Simulation summary

Formula  Space group  Case  Theory  Energy relative to the Cm order with 39% unlike pairs [meV/atom]
monoclinic Ga₂AlP₃  Cm  Cm ordering, 44% unlike pairs  PBE  0.190